First-principles data

[r2SCAN+rVV10] oxygen-deficient, yttrium-doped HfO2 in the polar Pca21 structure (compensating vacancies on 3.12% of O sites, dopants on 12.5% of cation sites and filling adjacent cation layers one by one along the c axis), supercell of Hf28Y4O62, σ_ij = 0 for all components (remark: a more distorted form of the stress-free polar phase is lower): average QTAIM atomic charge of O = -1.38 e
[r2SCAN+rVV10] tetragonal (P42/nmc) phase of HfO2 doped with In on 6.25% of cation sites, with 1.56% of the O sites vacant for charge compensation, epitaxially strained to the (111) plane of the polar phase at 0% biaxial strain, in its own lowest-energy orientation, single Hf30In2O63 SQS (remark: the tetragonal cell is distorted, and is tetragonal only on average): average QTAIM atomic charge of O = -1.36 e